Formula; Symmetry; Theory; Energy of formation [eV per atom]
Ni2Co2GeSi3; No. 6; RPBE; -0.39
scandium indium nitride ScInN2; No. 38; rev-vdW-DF2; -0.96